First-principles data

Formula, Symmetry, System, Theory, Length of the most stretched Al–N bond at 0% shear strain [angstrom], Length of the most stretched Al–N bond at 1.4% shear strain [angstrom], Length of the most stretched Al–N bond at 3.5% shear strain [angstrom], Length of the most stretched Al–N bond at 7% shear strain [angstrom], Length of the most stretched Al–N bond at 10.5% shear strain [angstrom], Length of the most stretched Al–N bond at 14% shear strain [angstrom]
AlN, P63mc, "ordered alloy with Mg on 1 of 8 Al sites, wurtzite structure, neutral Al7MgN8 cell of symmetry P3m1, in shear on (10-10) along [-12-10], other stresses relaxed", r2SCAN meta-GGA, 1.870, 1.885, 1.896, 1.909, 1.920, 1.930